First-principles data

ordered Ge0.5Si0.5Sb (space group #160) | LDA | volume 30.6 Å³/atom
Nb2MoReS8 (space group Pmm2) | PBE+D3(BJ) | volume 17.7 Å³/atom